interstitial O at the coincidence interface of Pnma NiSi(010) with two sheets of graphene, a single solute atom per 1.13 nm², 4:21 in-plane cell ratio, misoriented by 12.6°, graphene strained 2.4%/1% | r²SCAN+rVV10 (remark: not checked against measurements; an idealized interface, with no sites tried inside the graphene) | free-surface segregation energy from its most stable form, which pushes one Ni off its site into an interstice, in bulk NiSi (negative if bound) (solute on the graphene fracture surface): 1.02 eV